Simulation summary

[r²SCAN] AlHf4C2Sb [P-6m2, No. 187], bismuth at the antimony position (Bi(Sb)), 1 in 4: density of states within about 0.4 eV of the Fermi level = 0.347 states/eV per atom
[r2SCAN+SOC] TaHf2Ge6 [C222, No. 21]: density of states within about 0.4 eV of the Fermi level = 0.279 states/eV per atom
[rev-vdW-DF2] Pt2TiZrSi2 [Pmc21, No. 26], (010) face, 22.3 Å film: work function = 4.12 eV
[GGA-PBEsol] AuNb2Ta3 [P4/mmm, No. 123]: density of states within about 0.2 eV of the Fermi level = 0.916 states/eV per atom, shear modulus (Hill average) = 58.13 GPa, Young's modulus (Hill average) = 159.2 GPa, elastic constant C11 = 275.7 GPa, elastic constant C12 = 185.4 GPa, elastic constant C13 = 158.1 GPa
[r²SCAN] Mg2GeO4 [Pbam, No. 55], (010) face, 9.0 Å film (remark: doubtful: the reference from which the result counts may be unsound): surface energy = 1.43 J/m²
[r²SCAN] HfSbSe4 [C2/m, No. 12], nanosheet, 1 layer: density of states within about 0.2 eV of the Fermi level = 0.341 states/eV per atom
[GGA-PBEsol] high-temperature BaSiO3, chromium at the silicon position (Cr(Si)), 1 in 8 (remark: doubtful: two programs disagree under PBEsol): largest spin moment on one atom = 1.500 μB
[r2SCAN+SOC] SrHN [I4mm], (110) surface, 10.6 Å film: ionization potential = 2.37 eV